DFT results

Ge1 Li2 Mo1 O6 in R-3 (at p = 6 GPa) was studied in DFT-r2SCAN, where its orientationally averaged effective hole mass (harmonic average) equals 1.851 m0. Within DFT-PBEsol, B-Ta2O5 in C2/c (+4.5% shear strain between [001] and [010]) is found to have an orientationally averaged effective hole mass (harmonic average) of 4.063 m0, an energy relative to the unstrained structure of 10.28 meV atom⁻¹ and a τ of 6.031 GPa. Within WC, ferroelectric orthorhombic ZrO2 ((001) in-plane biaxial strain of -3%) (remark: doubtful) is found to have an orientationally averaged effective hole mass (harmonic average) of 1.566 m0. Nb1 O6 Sc1 Sr2 in P4/mmm was studied in DFT-PBE (remark: doubtful), where its orientationally averaged effective hole mass (harmonic average) equals 0.784 m0. alpha-quartz SiO2 in P3221 (at 4.5 GPa) was studied in DFT (LDA) (remark: doubtful), where its orientationally averaged effective hole mass (harmonic average) equals 3.467 m0. Within DFT-PBE, ordered In0.5Al0.5P in R3m ((0001) in-plane biaxial strain of -2%) is found to have an orientationally averaged effective hole mass (harmonic average) of 0.305 m0, an energy relative to the unstrained structure of 9.196 meV atom⁻¹ and a mean in-plane stress σ_∥ (positive = tensile) of -3.214 GPa. CsCl-type CsI (at p = 4 GPa) was studied in DFT-PBEsol (remark: doubtful), where its orientationally averaged effective hole mass (harmonic average) equals 0.705 m0. PbSO4 in Pmn21 was studied in DFT-PBEsol (remark: doubtful), where its orientationally averaged effective hole mass (harmonic average) equals 0.787 m0. Within LAK, Al1 Ga1 N6 Y4 in Cm (remark: doubtful) is found to have an orientationally averaged effective hole mass (harmonic average) of 2.697 m0. Within DFT-PBE, Cd1 O2 Sn1 in P2_1/m (at p = 4 GPa) is found to have an orientationally averaged effective hole mass (harmonic average) of 0.849 m0. Within SCAN, C3 Si2 Sn1 in I-4m2 ((001) in-plane biaxial strain of -1.2%) is found to have an orientationally averaged effective hole mass (harmonic average) of 0.429 m0, an energy relative to the unstrained structure of 4.128 meV atom⁻¹ and a mean in-plane stress σ_∥ (positive = tensile) of -4.613 GPa. In experiments on GaAs (F-43m), the hole mass is 0.48 m_e (zincblende, 298 K). zinc-blende GaAs in F-43m was studied in PBEsol+D3, where its orientationally averaged effective hole mass (harmonic average) equals 0.071 m0.